Relaxed structures from a DFT study of these cases:
- an O vacancy with added S near the interface of amorphous HfO2 on amorphous Al2O3
- an O vacancy near the interface of amorphous HfO2 on amorphous Al2O3

They can include metastable forms and reference structures, such as a clean host or a free molecule. Learned potentials proposed many of the starting structures, and made any amorphous part.

A periodic cell (Al52Hf40O157S, charge +4), relaxed in r2SCAN:
250
Lattice="11 0 0 0 11 0 0 0 23.3476" pbc="T T T"
Al 3.327 7.157 0.033
O 0.761 4.505 0.148
Hf 0.082 6.55 0.239
Hf 1.209 9.481 0.337
Hf 4.688 2.276 0.438
O 9.67 3.103 0.519
O 3.788 5.443 0.541
O 2.435 0.152 0.567
O 7.133 7.241 0.664
Hf 8.176 1.857 0.806
Hf 4.532 9.992 1.002
O 10.095 8.244 1.148
Hf 8.095 8.935 1.07
O 1.775 7.597 1.196
O 4.434 7.82 1.358
O 8.605 10.994 1.48
O 7.5 4.955 1.576
O 0.969 1.911 1.666
Hf 5.409 5.823 1.821
O 6.344 9.81 1.79
O 4.433 1.135 2.026
O 5.097 3.751 1.97
O 10.216 5.66 2.026
Hf 0.083 3.737 2.12
O 0.932 9.836 2.376
Hf 2.321 0.681 2.736
O 7.089 1.783 2.659
O 3.494 9.927 2.741
O 1.7 4.396 2.944
Hf 2.956 7.995 3.094
Hf 10.715 8.286 3.135
O 8.492 9.034 3.157
Hf 8.488 5.278 3.283
Hf 7.428 10.89 3.327
O 4.003 6.285 3.376
O 9.563 3.494 3.536
O 6.657 6.465 3.507
Hf 5.276 2.578 3.649
O 1.25 7.11 3.673
O 3.45 1.814 4.112
O 9.446 6.961 4.204
O 1.214 0.872 4.416
O 7.125 4.056 4.392
O 8.938 0.574 4.522
O 4.494 4.21 4.548
Hf 2.559 5.168 4.504
Hf 7.495 7.982 4.718
O 6.368 9.773 4.701
O 10.822 9.137 4.964
Hf 8.396 2.544 5.062
O 3.212 8.372 5.076
O 6.436 1.646 5.22
Hf 10.738 0.102 5.463
O 1.84 3.541 5.492
Hf 5.768 5.573 5.488
O 7.775 6.164 5.829
O 5.749 7.586 5.824
O 4.155 0.287 6.038
Hf 2.571 1.638 6.032
O 1.346 6.099 6.004
Hf 4.658 9.322 6.005
Hf 10.488 7.256 6.136
O 10.279 2.1 6.184
O 10.042 5.168 6.188
O 8.608 8.685 6.208
O 3.857 5.664 6.537
O 1.39 0.057 6.811
O 4.265 2.833 6.753
O 8.15 3.225 6.937
Hf 0.661 4.201 6.974
Hf 5.638 1.329 7.205
O 6.293 5.054 7.425
O 0.909 8.236 7.35
O 9.884 10.687 7.418
Hf 8.4 5.15 7.539
Hf 2.611 7.019 7.521
O 7.689 0.893 7.63
Hf 7.915 9.895 7.585
O 5.864 10.185 7.621
O 1.64 2.514 7.802
O 3.712 8.751 7.85
O 9.534 7.007 7.915
Hf 9.432 1.828 8.083
Hf 4.609 4.238 8.176
O 10.159 3.833 8.421
O 1.535 5.439 8.376
Hf 0.642 10.002 8.362
O 3.887 0.942 8.552
O 5.848 2.711 8.844
O 4.036 6.026 9.172
O 10.991 0.898 9.381
O 8.401 9.293 9.365
Hf 4.319 10.118 9.379
Hf 2.187 1.772 9.62
O 3.293 3.6 9.646
O 8.466 5.473 9.62
O 2.14 10.471 9.684
Hf 9.467 7.421 9.889
O 5.774 8.567 9.931
O 0.024 8.751 9.935
O 8.87 2.298 10.018
O 2.296 7.391 10.145
O 5.92 0.133 10.286
Hf 2.208 5.285 10.25
Hf 9.767 4.085 10.407
O 0.939 3.678 10.474
Hf 4.416 7.354 10.71
Hf 5.541 2.183 10.829
O 10.796 6.065 10.858
Hf 7.204 9.737 11.011
O 3.704 1.478 11.171
O 3.684 9.198 11.204
Hf 10.211 0.916 11.325
O 5.357 4.033 11.417
Hf 1.588 9.062 11.353
O 8.265 7.912 11.458
O 1.292 1.438 11.627
O 8.324 0.254 11.757
O 3.393 5.846 12.044
O 10.21 2.861 12.109
O 5.754 6.705 12.13
O 10.992 10.16 12.106
Al 0.978 3.163 12.214
Al 0.129 6.289 12.589
Al 2.796 1.172 12.704
O 6.511 1.922 12.652
Al 5.092 5.153 12.706
S 8.538 5.462 12.669
Al 7.185 7.435 12.817
O 1.327 7.533 12.789
O 0.967 4.813 12.973
O 6.726 9.202 12.954
O 2.149 10.426 13.223
Al 8.093 1.206 13.333
O 2.333 2.858 13.382
O 9.624 6.457 13.47
O 4.282 0.6 13.611
O 9.87 0.783 13.639
Al 2.729 6.644 13.609
Al 0.35 10.666 13.884
O 6.204 4.291 13.992
O 3.613 8.163 13.974
Al 5.64 1.524 14.177
Al 3.623 9.998 14.257
O 8.53 2.636 14.392
Al 7.897 4.206 14.364
O 4.375 5.731 14.376
O 7.013 0.44 14.592
Al 1.574 4.092 14.662
O 6.776 7.273 14.652
Al 6.812 9.701 14.665
O 0.895 1.187 14.901
Al 10.243 2.092 14.917
Al 4.927 7.518 15.005
O 1.986 5.855 15.073
O 10.843 3.818 15.242
O 10.801 9.618 15.201
O 5.187 9.438 15.335
Al 5.108 4.389 15.375
O 5.135 2.57 15.581
O 8.191 9.163 15.633
O 8.329 5.15 15.803
O 3.156 10.831 15.779
Al 8.166 7.34 15.905
Al 2.244 1.353 16.016
O 2.463 3.238 15.986
O 9.923 7.038 16.188
O 9.689 1.198 16.343
Al 10.226 5.164 16.387
Al 9.297 10.404 16.381
Al 0.025 8.419 16.489
O 4.298 7.191 16.616
Al 2.269 6.243 16.827
O 5.784 4.837 16.959
Al 4.327 10.25 17.051
O 1.603 7.899 17.154
Al 5.525 2.25 17.336
O 0.702 5.477 17.326
O 7.242 2.833 17.424
Al 7.591 4.681 17.404
O 7.314 7.082 17.467
O 5.386 0.568 17.634
Al 8.557 1.661 17.587
O 10.315 9.638 17.631
O 8.012 10.992 17.613
O 2.525 1.54 17.729
Al 2.529 3.367 17.804
Al 5.562 7.523 17.803
O 9.533 4.392 17.912
O 3.171 5.135 17.921
O 5.459 9.218 18.023
O 2.918 10.052 18.199
O 4.396 3.112 18.488
Al 4.862 4.923 18.541
Al 6.722 10.342 18.617
Al 2.077 8.636 18.702
O 1.128 3.514 18.926
Al 0.153 5.042 19.022
O 7.615 5.14 19.135
Al 2.656 0.499 19.25
O 9.171 2.057 19.165
O 5.28 6.541 19.196
Al 10.66 10.355 19.223
Al 7.989 7.023 19.276
O 7.595 8.909 19.439
O 0.826 0.622 19.504
O 9.708 6.912 19.505
Al 8.813 3.832 19.616
O 0.659 8.986 19.69
O 3.051 7.915 19.949
O 1.109 6.255 19.955
O 6.7 0.433 20.12
Al 0.938 2.28 20.187
O 2.7 1.98 20.3
O 5.342 4.424 20.318
Al 3.944 3.182 20.44
O 9.439 10.765 20.401
Al 8.264 1.267 20.542
O 10.267 4.255 20.539
Al 10.996 7.555 20.471
O 3.762 10.649 20.529
Al 2.683 6.31 20.788
O 7.826 3.032 20.872
Al 5.729 6.108 21.003
O 7.245 7.047 20.986
O 2.967 4.53 21.129
Al 3.975 8.884 21.149
Al 7.248 8.799 21.168
Al 5.278 0.307 21.268
O 5.051 2.236 21.455
O 5.65 9.398 21.536
Al 6.378 3.496 21.658
O 4.325 6.974 21.732
O 0.452 2.408 21.905
Al 9.564 10.638 22.146
O 0.097 8.091 22.179
O 8.502 1.027 22.325
Al 10.385 3.878 22.346
O 6.427 5.121 22.412
O 1.953 6.347 22.445
O 8.394 9.32 22.431
O 9.47 5.559 22.721
O 3.129 8.969 22.799
Al 2.517 4.559 22.915
O 0.111 10.957 22.889
O 5.167 0.388 23.051
O 2.82 2.789 23.235
Al 1.338 1.532 23.268
O 6.614 2.738 23.317
Al 7.809 5.738 23.327

A periodic cell (Al52Hf40O157S), relaxed in r2SCAN:
250
Lattice="11 0 0 0 11 0 0 0 23.3476" pbc="T T T"
Al 3.339 7.16 0.007
O 0.775 4.516 0.141
Hf 0.078 6.557 0.241
Hf 1.219 9.503 0.32
Hf 4.716 2.305 0.439
O 2.445 0.174 0.517
O 9.688 3.094 0.501
O 3.786 5.452 0.52
O 7.127 7.248 0.639
Hf 8.189 1.855 0.792
Hf 4.534 9.991 0.949
O 10.064 8.232 1.132
Hf 8.079 8.94 1.053
O 1.766 7.613 1.165
O 4.446 7.831 1.314
O 8.61 10.988 1.448
O 7.511 4.972 1.581
O 1.005 1.942 1.666
Hf 5.394 5.834 1.837
O 6.334 9.824 1.775
O 4.431 1.16 2.007
O 5.093 3.768 1.953
O 10.222 5.657 2.014
Hf 0.091 3.775 2.139
O 0.9 9.863 2.334
O 7.089 1.775 2.622
O 3.459 9.944 2.634
Hf 2.372 0.733 2.738
O 1.671 4.416 3.022
Hf 2.915 8.012 3.057
Hf 10.682 8.331 3.119
O 8.461 9.035 3.139
Hf 8.454 5.271 3.326
O 3.931 6.299 3.312
Hf 7.407 10.889 3.331
O 9.56 3.484 3.515
O 6.615 6.47 3.479
Hf 5.304 2.643 3.661
O 1.203 7.182 3.692
O 3.492 1.843 4.124
O 9.436 6.974 4.17
O 7.106 3.984 4.331
O 1.271 0.875 4.418
O 8.964 0.553 4.474
O 4.523 4.245 4.599
Hf 2.621 5.179 4.572
Hf 7.473 7.949 4.714
O 6.362 9.768 4.693
O 3.225 8.55 4.946
O 10.793 9.161 4.949
Hf 8.393 2.51 5.03
O 6.448 1.598 5.179
Hf 10.778 0.114 5.448
O 1.923 3.534 5.543
Hf 5.725 5.572 5.629
O 7.757 6.069 5.733
O 5.764 7.607 5.85
O 1.357 6.079 6.026
Hf 4.654 9.318 6
O 4.194 0.303 6.078
Hf 2.63 1.644 6.08
O 10.285 2.083 6.141
O 10.08 5.106 6.098
Hf 10.554 7.21 6.06
O 8.59 8.643 6.189
O 3.828 5.87 6.469
O 1.424 0.043 6.799
O 8.127 3.193 6.891
O 4.348 2.866 6.993
Hf 0.674 4.174 6.983
Hf 5.654 1.288 7.21
O 0.931 8.235 7.3
Hf 8.437 5.125 7.441
O 9.913 10.656 7.381
O 7.726 0.859 7.533
O 6.289 5.033 7.514
Hf 2.582 6.987 7.636
Hf 7.924 9.868 7.553
O 5.884 10.154 7.665
O 1.602 2.456 7.811
O 9.594 6.957 7.814
O 3.696 8.742 7.816
Hf 9.457 1.793 8.046
Hf 0.658 9.966 8.343
O 10.134 3.792 8.367
O 1.452 5.417 8.402
O 3.867 0.853 8.636
Hf 4.844 4.074 8.593
O 5.989 2.451 8.977
O 4.082 5.939 9.271
O 8.408 9.295 9.333
O 10.999 0.849 9.363
Hf 4.27 9.999 9.395
O 8.47 5.455 9.486
Hf 2.199 1.697 9.61
O 3.15 3.56 9.649
O 2.126 10.401 9.716
Hf 9.468 7.354 9.818
O 0.001 8.735 9.892
O 8.886 2.226 9.963
O 2.273 7.385 9.953
O 5.741 8.483 9.967
Hf 2.17 5.282 10.281
Hf 9.702 4.049 10.39
O 5.848 10.99 10.393
O 0.796 3.807 10.564
Hf 4.431 7.246 10.839
Hf 5.587 1.944 10.93
O 5.445 4.002 10.987
O 10.603 6.151 11.003
Hf 7.219 9.604 11.01
O 3.689 1.523 11.238
O 3.625 9.076 11.242
Hf 10.186 0.868 11.293
O 8.22 7.785 11.304
Hf 1.514 8.941 11.358
O 1.255 1.486 11.605
O 8.271 0.241 11.747
O 3.161 5.939 11.993
O 10.12 2.739 12.112
O 10.97 10.126 12.084
O 5.87 6.632 12.174
Al 0.821 3.238 12.262
S 8.263 4.883 12.28
Al 6.01 4.888 12.355
Al 2.709 1.226 12.727
O 6.487 1.946 12.747
Al 10.663 6.41 12.825
O 1.122 7.507 12.829
Al 7.509 7.327 12.895
O 6.893 9.102 12.95
O 0.572 4.854 13.137
O 2.116 10.428 13.204
Al 8.092 1.125 13.371
O 2.209 2.962 13.364
O 4.214 0.635 13.623
Al 2.636 6.607 13.596
O 9.85 0.685 13.683
O 9.17 7.078 13.744
Al 0.345 10.609 13.875
O 6.265 4.287 14.036
O 3.524 8.144 13.962
Al 5.616 1.444 14.247
Al 3.58 9.983 14.24
Al 8.01 4.141 14.318
O 8.526 2.53 14.476
O 4.281 5.735 14.458
O 6.977 0.326 14.574
Al 1.482 4.117 14.685
O 6.704 7.299 14.687
Al 6.818 9.545 14.671
O 0.917 1.166 14.866
Al 10.251 2.015 14.948
Al 4.861 7.416 14.947
O 1.897 5.862 15.089
O 10.854 9.588 15.234
Al 5.068 4.415 15.308
O 5.137 9.441 15.267
O 10.818 3.724 15.358
O 5.127 2.569 15.573
Al 8.382 7.243 15.571
O 8.235 9.117 15.645
O 8.412 5.134 15.732
O 3.132 10.822 15.773
Al 2.246 1.352 16.013
O 2.442 3.236 15.974
O 10.043 6.977 16.254
O 9.752 1.139 16.392
Al 10.29 5.132 16.443
Al 9.305 10.357 16.399
Al 0.065 8.394 16.519
O 4.273 7.217 16.622
Al 2.328 6.245 16.821
O 5.775 4.839 16.916
Al 4.351 10.223 16.993
O 1.635 7.883 17.181
Al 5.559 2.27 17.32
O 7.271 2.87 17.403
Al 7.587 4.866 17.364
O 0.787 5.417 17.357
O 7.415 6.942 17.377
O 5.385 0.573 17.601
Al 8.561 1.669 17.558
O 8.011 10.998 17.591
O 2.526 1.55 17.725
Al 5.66 7.483 17.698
O 10.331 9.612 17.656
Al 2.517 3.385 17.79
O 9.569 4.436 17.945
O 3.206 5.131 17.94
O 5.534 9.192 17.903
O 2.966 10.047 18.186
O 4.425 3.107 18.483
Al 4.901 4.926 18.521
Al 6.737 10.319 18.581
Al 2.127 8.64 18.697
O 1.151 3.499 18.961
Al 0.167 5.022 19.037
O 9.184 2.051 19.137
O 7.603 5.137 19.145
O 5.347 6.56 19.144
Al 2.706 0.49 19.232
Al 8.016 7.011 19.243
Al 10.697 10.343 19.227
O 7.586 8.887 19.398
O 0.868 0.605 19.512
O 9.727 6.937 19.514
Al 8.802 3.837 19.574
O 0.712 8.987 19.699
O 3.083 7.897 19.938
O 1.117 6.244 19.967
O 6.717 0.408 20.099
Al 0.99 2.256 20.196
O 2.742 1.955 20.304
O 5.331 4.444 20.307
Al 3.96 3.185 20.414
O 9.464 10.761 20.388
Al 8.278 1.263 20.509
O 10.248 4.243 20.543
Al 0.017 7.559 20.465
O 3.81 10.63 20.512
O 7.813 3.014 20.823
Al 2.702 6.298 20.773
Al 5.772 6.115 20.964
O 7.284 7.047 20.984
O 2.965 4.518 21.12
Al 7.265 8.791 21.131
Al 4.009 8.876 21.129
Al 5.3 0.31 21.256
O 5.074 2.243 21.43
Al 6.392 3.501 21.633
O 5.676 9.388 21.559
O 4.354 6.965 21.708
O 0.485 2.414 21.903
Al 9.563 10.64 22.136
O 0.103 8.102 22.174
O 8.51 1.034 22.297
Al 10.394 3.883 22.338
O 6.451 5.117 22.384
O 1.966 6.356 22.425
O 8.396 9.324 22.409
O 9.473 5.561 22.719
O 3.139 8.969 22.765
Al 2.526 4.57 22.9
O 0.103 10.965 22.882
O 5.198 0.412 23.037
O 2.845 2.808 23.232
Al 1.366 1.559 23.273
O 6.642 2.747 23.294
Al 7.81 5.74 23.328

A periodic cell (Al52Hf40O157S, charge +4, net moment 2 μB), relaxed in r2SCAN:
250
Lattice="11 0 0 0 11 0 0 0 23.3476" pbc="T T T"
O 0.762 4.542 0.137
Hf 0.053 6.576 0.236
Hf 1.21 9.542 0.369
O 2.45 0.197 0.51
Hf 4.71 2.311 0.453
O 9.685 3.104 0.542
O 3.827 5.459 0.564
O 7.001 7.261 0.648
Hf 8.186 1.845 0.827
Hf 4.531 10.025 0.996
O 9.904 8.111 1.209
Hf 8.032 8.931 1.153
O 1.499 7.677 1.406
O 4.413 7.807 1.389
O 8.495 10.949 1.496
O 7.559 5.02 1.557
O 0.982 1.925 1.652
Hf 5.497 5.824 1.801
O 4.451 1.12 2.009
O 5.14 3.75 1.968
O 6.234 9.783 2.018
Hf 0.123 3.753 2.099
O 10.311 5.674 2.077
O 0.754 9.939 2.343
O 3.348 9.904 2.616
Hf 2.342 0.718 2.7
O 7.171 1.784 2.713
O 1.779 4.345 2.933
Hf 10.913 8.118 3.032
Hf 3.073 7.947 3.138
O 8.418 9.036 3.225
Hf 8.526 5.276 3.296
Hf 7.37 10.868 3.439
O 9.6 3.48 3.495
O 4.15 6.269 3.466
O 6.733 6.516 3.472
Hf 5.321 2.6 3.65
O 1.446 6.981 3.836
O 3.504 1.756 4.096
O 9.567 6.953 4.175
O 7.099 3.967 4.282
O 9.047 0.505 4.396
O 1.291 0.818 4.41
Hf 2.608 5.127 4.488
O 4.493 4.164 4.6
Hf 7.673 7.931 4.781
Hf 8.451 2.445 4.899
O 10.94 8.984 4.923
O 3.387 8.529 4.996
O 6.496 1.516 5.14
Hf 5.789 5.576 5.329
O 6.821 9.818 5.265
Hf 10.801 10.96 5.335
O 1.93 3.464 5.485
O 7.884 5.95 5.588
O 5.907 7.568 5.832
Hf 2.653 1.496 5.972
O 4.261 0.168 6.063
O 10.338 1.949 6.076
O 10.199 5.066 6.11
Hf 10.583 7.127 6.106
O 1.454 6 6.189
Hf 4.75 9.21 6.183
O 8.821 8.354 6.396
O 4.001 5.782 6.574
O 4.29 2.666 6.726
O 8.252 3.088 6.804
O 1.469 10.878 6.757
Hf 0.873 4.109 7.004
Hf 5.677 1.235 7.199
O 6.317 4.867 7.213
Hf 8.426 5.003 7.243
O 9.918 10.585 7.3
Hf 7.895 9.838 7.393
O 0.885 8.085 7.469
O 7.741 0.819 7.563
Hf 2.619 6.916 7.702
O 1.655 2.322 7.777
O 5.886 10.142 7.828
Hf 9.518 1.707 7.936
O 3.759 8.638 7.934
Hf 4.552 4.199 7.961
O 9.551 6.601 8.098
O 10.281 3.756 8.305
O 2.32 4.929 8.336
Hf 0.665 9.947 8.283
O 3.914 0.819 8.604
O 5.905 2.648 8.845
O 10.995 0.765 9.341
O 8.388 9.312 9.277
O 8.051 4.963 9.505
O 4.686 5.673 9.545
Hf 4.318 10.077 9.486
Hf 2.181 1.563 9.575
O 3.565 3.175 9.612
O 2.107 10.386 9.691
O 2.586 6.929 9.847
Hf 9.492 7.585 9.836
O 9.003 2.262 9.883
O 0.119 8.665 9.986
O 5.793 8.588 10.052
Hf 9.961 4.052 10.226
S 6.823 4.646 10.426
O 5.827 0.13 10.473
O 1.084 3.888 10.534
Hf 2.861 4.893 10.459
Hf 5.244 2.16 10.759
Hf 4.507 7.333 10.81
O 10.205 5.985 10.939
Hf 7.242 9.76 11.022
O 3.544 1.218 11.22
O 3.525 9.048 11.238
Hf 10.128 1.014 11.265
O 8.264 7.852 11.401
Hf 1.447 9.135 11.495
O 1.162 1.55 11.637
O 8.25 0.381 11.72
O 4.609 3.99 11.701
O 10.131 3.025 11.959
O 10.879 10.235 12.098
Al 0.881 3.302 12.243
O 3.325 6.076 12.217
O 5.882 6.637 12.19
O 6.344 2.079 12.573
Al 10.576 6.212 12.664
O 0.897 7.51 12.726
Al 2.647 1.25 12.767
Al 5.014 5.234 12.89
Al 7.38 7.354 12.921
O 6.885 9.166 12.949
O 0.697 4.913 13.084
Al 7.989 1.426 13.247
O 2.026 10.47 13.232
O 8.857 6.081 13.333
O 2.223 2.993 13.368
O 9.806 0.96 13.561
Al 2.364 6.782 13.591
O 4.113 0.727 13.717
O 6.432 4.562 13.896
Al 0.221 10.793 13.892
Al 5.544 1.626 14.126
O 3.365 8.195 14.051
O 8.555 2.929 14.168
Al 8.155 4.625 14.203
Al 3.515 10.054 14.312
O 6.951 0.55 14.475
O 4.435 5.75 14.528
Al 6.775 9.783 14.616
Al 1.502 4.157 14.724
O 6.725 7.324 14.717
O 0.814 1.269 14.897
Al 10.143 2.226 14.896
Al 4.812 7.562 15.011
O 1.936 5.912 15.094
O 5.113 9.485 15.182
O 10.706 9.713 15.183
O 10.774 3.905 15.316
Al 5.408 4.529 15.368
O 5.214 2.746 15.514
O 8.113 9.258 15.652
O 3.022 10.828 15.837
O 8.336 5.245 15.872
O 2.355 3.24 16.013
Al 8.109 7.423 15.954
Al 2.14 1.383 16.073
O 9.905 7.142 16.117
O 9.529 1.288 16.262
Al 9.228 10.478 16.391
Al 10.201 5.259 16.465
Al -0.001 8.522 16.487
O 4.237 7.302 16.662
Al 2.268 6.332 16.849
O 5.838 4.942 17.017
Al 4.241 10.346 17.111
O 1.573 7.995 17.156
Al 5.499 2.345 17.297
O 0.676 5.6 17.376
O 5.325 0.668 17.547
O 7.217 2.897 17.459
Al 7.621 4.732 17.466
O 7.309 7.173 17.525
Al 8.504 1.714 17.615
O 10.303 9.751 17.624
O 7.985 0.04 17.659
O 2.483 1.577 17.771
Al 2.517 3.416 17.816
Al 5.546 7.595 17.824
O 3.153 5.201 17.927
O 9.528 4.441 17.957
O 5.447 9.307 17.977
O 2.89 10.111 18.28
O 4.369 3.176 18.461
Al 4.844 4.984 18.546
Al 2.047 8.69 18.73
Al 6.732 10.341 18.666
O 1.124 3.59 18.939
Al 0.137 5.105 19.062
O 9.161 2.081 19.178
O 7.608 5.187 19.196
O 5.274 6.601 19.218
Al 10.639 10.418 19.246
Al 2.626 0.556 19.315
Al 7.973 7.053 19.329
O 9.696 6.96 19.523
O 7.526 8.917 19.507
O 0.796 0.686 19.553
Al 8.804 3.868 19.649
O 0.622 9.037 19.704
O 3.011 7.962 19.991
O 6.672 0.469 20.133
O 1.07 6.298 20.051
Al 0.918 2.362 20.199
O 2.682 2.047 20.33
O 5.319 4.449 20.314
O 9.406 10.768 20.424
Al 3.922 3.242 20.473
Al 10.957 7.619 20.503
Al 8.26 1.28 20.564
O 10.268 4.258 20.565
O 3.742 10.7 20.602
Al 2.655 6.361 20.838
O 7.823 3.046 20.893
Al 5.738 6.115 20.995
O 7.263 7.044 21.076
O 2.945 4.591 21.176
Al 7.212 8.798 21.238
Al 3.948 8.944 21.17
Al 5.273 0.342 21.301
O 5.029 2.278 21.494
O 5.62 9.418 21.599
Al 6.378 3.506 21.679
O 4.344 6.998 21.724
O 0.45 2.438 21.924
O 0.069 8.152 22.22
Al 9.537 10.62 22.173
O 8.503 1.03 22.344
Al 10.371 3.891 22.366
O 6.384 5.12 22.434
O 1.99 6.44 22.547
O 8.355 9.323 22.496
O 9.452 5.572 22.731
O 3.132 8.952 22.859
O 0.088 10.971 22.901
Al 2.528 4.596 22.959
O 5.249 0.416 23.087
Al 1.351 1.569 23.251
O 6.648 2.746 23.336
O 2.832 2.832 23.265
Al 7.782 5.81 23.277
Al 3.468 7.153 23.336
